Computed values

When Mn3CoGa4 (space group P4/mmm, no. 123) is calculated with PBEsol, the magnetization M is 0.89 Bohr magnetons per atom.
When D019 Ni3In (at a pressure of 8 GPa) is calculated with PBEsol, the magnetization M is 0.11 Bohr magnetons per atom.
We ran HISS on H4MnAs3NS6 (space group R3) and found that its magnetization M is 0.33 Bohr magnetons per atom.
We ran HSE06 on Ti2TaV3C4 (space group P-3m1, no. 164) (at a pressure of 4 GPa) and found that its magnetization M is 0.25 Bohr magnetons per atom.
When V3Fe4 (space group I4/mmm) (-2% biaxial strain in the (001) plane) is calculated with r2SCAN (remark: doubtful), the magnetization M is 0.87 Bohr magnetons per atom.
When Co4PdRu3 (space group P-6m2, no. 187) is calculated with PBEsol (remark: not the ground state), the magnetization M is 0.74 Bohr magnetons per atom.
When FePt2Pd (space group Pmmm, no. 47) is calculated with vdW-DF-cx, the magnetization M is 0.94 Bohr magnetons per atom.
When cubic perovskite TlNiF3 (under biaxial strain of -2% in the (110) plane) is calculated with r2SCAN, the magnetization M is 0.00 Bohr magnetons per atom. Experiment gives unstrained TlNiF3 (6H, P63/mmc) a saturation moment per atom of 0.084 μB (77 K).